DFT results

## GaVO$_{4}$ (gallium vanadate) (No. 12)
DFT-r2SCAN results
elastic constant (C46): -0.8 GPa

## LiMoO$_{6}$Sr$_{3}$ (No. 15)
r2SCAN+U results
bulk modulus: 103 GPa

## Hf$_{3}$Mg$_{2}$Zr$_{2}$ (No. 65)
DFT-r2SCAN results
colour CIELAB (L*): 83
colour CIELAB (a*): 1
colour CIELAB (b*): 4
colour CIELAB (C*): 4

## AsAu$_{3}$Ca$_{2}$ (No. 69)
DFT-r2SCAN results
reflectance (450 nm): 44 %
reflectance (550 nm): 52 %
reflectance (633 nm): 53 %
reflectance (650 nm): 55 %

## La$_{3}$Rh$_{2}$Si$_{4}$ (No. 12)
DFT-r2SCAN results
bulk modulus: 97 GPa

## C17H15BrO2 (P21)
r2SCAN+rVV10 shifted to the HSE06 gap results
refractive index at 589 nm (nearly perpendicular to the bc plane): 1.70
refractive index at 589 nm (along b): 1.85
refractive index at 589 nm (at 8° from c): 2.69

## MgAs2 (P21/c)
r2SCAN+rVV10 shifted to the HSE06 gap results
refractive index at 589 nm (at 15° from c): 3.07
refractive index at 589 nm (at 28° from a): 3.19
refractive index at 589 nm (along b): 3.29

## CuSO$_{4}$ (copper sulfate) (No. 112)
DFT-r2SCAN results
distance to the next valence band of its spin: 0.21 eV

## Au$_{2}$CaGa$_{5}$ (No. 12)
DFT-r2SCAN results
states at the Fermi level per eV per atom of its element (Ca 3d): 0.21
states at the Fermi level per eV per atom of its element (Au 5d): 0.10
states at the Fermi level per eV per atom of its element (Ga 4s): 0.11
states at the Fermi level per eV per atom of its element (Ga 4p): 0.29

## Al$_{2}$Br$_{8}$KNa (No. 148)
r2SCAN+rVV10 results
mean electron effective mass: 0.36 electron masses

## AtCl$_{3}$Tl$_{4}$ (No. 65)
r2SCAN+rVV10 results
mean electron effective mass: 0.37 electron masses

## C8H7CoN3O2S2 (P-1)
r2SCAN+rVV10 results
elastic constant (C45): -1.1 GPa
elastic constant (C46): 0.6 GPa
elastic constant (C56): -0.7 GPa

## AcLi$_{2}$O$_{6}$Pu (No. 148)
r2SCAN shifted to the HSE06 gap results
refractive index at long wavelengths: 2.12
electronic permittivity: 4.50
refractive index at 589 nm: 2.22
birefringence at long wavelengths: 0.015
birefringence at 589 nm: 0.011
Abbe number: 13

## Tl$_{2}$SeO$_{4}$ (thallium selenate) (No. 62)
DFT-r2SCAN results
formation energy: -0.9 eV per atom
experiment: formation enthalpy -635.8 kJ/mol (298.15 K, solubility measurements)

## Hf$_{2}$NZr (No. 65)
DFT-r2SCAN results
remark: metallic, and in good metals electrons carry most of the heat
electronic thermal conductivity by Wiedemann Franz at 300 K: 30 W/(m K)
bulk over shear modulus: 1.77
longitudinal sound speed: 4.81 km/s
transverse sound speed: 2.73 km/s
mean sound speed: 3.03 km/s
Debye temperature: 347 K
minimum lattice thermal conductivity: 0.84 W/(m K)

## BrIrTe$_{2}$ (No. 160)
r2SCAN+rVV10 results
mean electron effective mass: 0.65 electron masses

## AuBiO$_{2}$ (No. 11)
DFT-r2SCAN results
energy above hull: 49 meV/atom
cohesive energy: 3.66 eV/atom
density: 10.37 g/cm³
formation energy with spin-orbit coupling: -0.699 eV/atom

## C$_{11}$H$_{18}$Cl$_{3}$N$_{3}$O$_{3}$ (No. 7)
r2SCAN+rVV10 results
mean Bader charge (C): 0.55 e
mean Bader charge (H): 0.14 e
mean Bader charge (O): -1.25 e
mean Bader charge (N): -1.32 e
mean Bader charge (Cl): -0.28 e

## ZrTi3In3 (P63/m)
DFT-r2SCAN results
mean Bader charge (Zr): 0.97 e
mean Bader charge (Ti): 0.58 e
mean Bader charge (In): -0.91 e

## Ca2ScRh4Sb3 (P-4m2)
DFT-r2SCAN results
interband ε2 (0.5 eV): 65
interband ε2 (0.75 eV): 42
interband ε2 (1 eV): 22
interband ε2 (1.25 eV): 19
interband ε2 (1.5 eV): 13
interband ε2 (2 eV): 12

## Y2Ru3PtSi4 (P-4m2)
DFT-r2SCAN results
absorption of a small sphere in water (400 to 700 nm): 19 μm²/μm³
absorption of a small sphere in water (700 to 1350 nm): 6.5 μm²/μm³

## CaLa3P4 (Pm-3m)
r2SCAN+rVV10 results
mean Bader basin volume (Ca): 14.2 Å³
mean Bader basin volume (La): 22.2 Å³
mean Bader basin volume (P): 33.9 Å³

## F$_{12}$Li$_{3}$TlZn$_{4}$ (No. 204)
DFT-r2SCAN results
electron density of states mass: 3.3 m_e
effective density of conduction states at 300 K: 1.5e+20 per cm³
distance to the next conduction band: 1.76 eV
hole mass: 3.3 m_e
hole density of states mass: 4.7 m_e
effective density of valence states at 300 K: 2.5e+20 per cm³

## EuGa$_{2}$O$_{7}$Sb$_{2}$ (No. 155)
DFT-r2SCAN results
formation energy: -2.0 eV per atom